Formula & System & Functional & Remark & Energy cost of releasing the product molecule from the surface into the gas phase [eV] \\
\hline
α-cristobalite SiO2(101) with 4.9 single silanols per nm² & reaction O-GaMe2* + AcOH → O-GaMe(OAc)* + CH4 (co-reactant's ligand exchange; following O-H* + GaMe3 → O-GaMe2* + CH4; the grafted Ga is bonded to one O and one OH of the surface), 1.63 nm² cell & r2SCAN+rVV10 & not checked against measurements; includes a rearrangement after desorption & -0.21 \\